Calculated properties

At the DFT-PBEsol level, tripotassium hydrogen diselenate (K₃HSe₂O₈) (space group C2/m) shows a mean electron mass of 0.59 m_e.

At the EV93 level, CsAuTe2Se (space group C2/c) shows a mean electron mass of 0.96 m_e.

At the r2SCAN+D3(BJ) level, an atomically thin sheet of HfPt₂S₂Se₄ (space group C2/m) (1-layer) shows a mean electron mass of 0.64 m_e.

According to DFT (r2SCAN), ordered NbCoSi₀.₅Ge₀.₅ (space group P4̄m2) has a mean electron mass of 0.25 m_e.

At the HSEsol level, Ca₄Zn₂N₂BiSb (space group Pm) shows a mean electron mass of 0.67 m_e.

According to DFT-PBEsol, Hf₃ZrNi₄Ga₂BiSb (space group C2) (remark: doubtful) has a mean electron mass of 0.54 m_e.

According to DFT-PBEsol, ordered ZnSe₀.₂₅Te₀.₂₅S₀.₅ (space group Cm) has a mean electron mass of 0.13 m_e.

At the hybrid DFT (HSE06) level, CuAlSeTe (space group Cc) shows a mean electron mass of 0.15 m_e.

At the r2SCAN+D3(BJ) level, RhTeCl (space group C2/m) (remark: doubtful) shows a mean electron mass of 0.48 m_e.

According to rVV10, a sheet of Sn3Ge2S5Se5 (space group Cm) (1 layer) has a mean electron mass of 0.37 m_e.

According to DFT (r2SCAN), Sc₄CuAg₃O₈ (space group R3̄m) has a mean electron mass of 0.63 m_e.

At the optB88-vdW level, bismuth antimonate (BiSbO₄) (space group I4₁/a) shows a mean electron mass of 0.74 m_e.

At the HSEsol level, ordered Mg₀.₅Zn₀.₅Se (space group Pmn2₁) shows a mean electron mass of 0.16 m_e.

At the r2SCAN+D4 level, BaSr₂O₃ (space group Immm) (remark: doubtful) shows a mean electron mass of 0.51 m_e.

According to DFT-PBEsol, K₂PdS₂ (space group Cmc2₁) has a mean electron mass of 0.74 m_e.

According to DFT-PBEsol, Ba₂CuAsO (space group P2₁/m) (remark: doubtful) has a mean electron mass of 0.32 m_e.